DFT results

Crystal	Space group	Functional	Result
MnP-type PdGe (011) surface	-	RPBE	E<sub>ad</sub> of C using RPBE 3.99 eV; energy of adsorption of CH<sub>3</sub> (GGA-RPBE) 0.47 eV; ΔE_C* − ΔE_CH<sub>3</sub>* from RPBE 3.51 eV
SrCa<sub>2</sub>Al<sub>2</sub>N<sub>4</sub>	C2, #5	r2SCAN	rigidity modulus 68 GPa; tensile modulus 171 GPa
Pd<sub>7</sub>SbAs<sub>2</sub>	I4/mmm, #139	r2SCAN	magnetic moment 0.0 Bohr magnetons per atom
NdErNi	Cmcm, #63	r2SCAN	density 8.34 g/cc; formation energy with respect to competing phases 39 meV/atom; Fermi-level density of states 0.75 per eV per atom
Li<sub>3</sub>Ba<sub>3</sub>CuZnGe<sub>2</sub>SiS<sub>12</sub>	P1, #1	r2SCAN	formation energy -1.3 eV atom⁻¹
In<sub>12</sub>Ga<sub>4</sub>BiP<sub>15</sub>	I-43m, #217	r2SCAN	rigidity modulus 37 GPa; tensile modulus 94 GPa
Ba5Sr2O5(O2)2	I4/mmm	r2SCAN	theoretical direct band gap 1.82 eV
Ni<sub>9</sub>Be<sub>2</sub>Ge<sub>4</sub>	I-42m, #121	r2SCAN	bulk modulus K 184 GPa